First-principles data

- Hf₂S₄Se₂Sn [P3̄m1, trigonal]: revPBE0 computed minimum vertical band gap 2.437 eV
- Pb3Mg2Se5 [R-3m]: HSE06 computed minimum vertical band gap 1.102 eV